First-principles data

* M-type gadolinium tantalate(110) surface [C2/c, No. 15], 14.4 Å thick film: DFT (PBEsol) IP 5.26 eV
* Li2ZnSiS4(100) surface [I-4, No. 82], 8.3 Å thick film: HISS IP 7.37 eV
* PbSnS2(010) surface [C2/m, No. 12], 12.3 Å thick film: HISS+SOC (remark: doubtful: the cells may differ in a second way, such as a distortion that only some of them made, so their differences needn't come from the stated change) IP 4.99 eV
* PbSnSSe(11-20) surface [R3m, No. 160], 4.2 Å thick film: DFT (PBEsol) (remark: doubtful: the cells may differ in a second way, such as a distortion that only some of them made, so their differences needn't come from the stated change) IP 4.72 eV
* In4AlP2Sb3(010) surface [Cm, No. 8], 8.7 Å thick film: HSE06 hybrid DFT IP 5.24 eV
* HgAs2(11-20) surface [P-3m1, No. 164], 7.4 Å thick film: optB88-vdW IP 4.58 eV
* stibnite Sb2S3 [Pnma], sheet, 1 layer: r²SCAN+rVV10 IP 5.63 eV
* Au4Si, (110) film, about 8 Å thick, with Ag for the outermost Au: r2SCAN meta-GGA IP 3.83 eV
* MgTeMoO6, Ta_Mo defect in a sheet, sublattice concentration 1/4: HSEsol IP 8.59 eV
* AuSnSbTe3 [P21/m], (010) surface, 4.3 Å film: vdW-DF2 IP 4.88 eV
* ZrSnTe4(110) surface [Imma, No. 74], 11.2 Å thick film: HSE06 hybrid DFT (remark: doubtful: this k-mesh is coarse for a metal) IP 5.72 eV
* In4Se3S, Ga_In defect (site 1 of 4) in a sheet, doped with 25% gallium: HSE06 hybrid DFT IP 6.48 eV
* W2SeTe3 [P2/m, No. 10], ultrathin sheet, layer count 1: r2SCAN meta-GGA (remark: doubtful) IP 5.06 eV
* SiBiTe3, Te_Bi⁰ defect in a sheet, periodic cell with 30 atoms: HSE06 hybrid DFT IP 4.43 eV
* Al2Si2O7(010) surface [P21/c, No. 14], 14.0 Å thick film: MS0 IP 8.09 eV
* LiBC [P63/mmc], (11-20) surface, 4.1 Å film: vdW-DF-cx IP 3.99 eV